## MgNiO3 (Pnma), (001) surface, 9.7 Å film
LDA results
remark: doubtful: it includes the strain energy of another functional's geometry
surface energy: 1.78 J/m2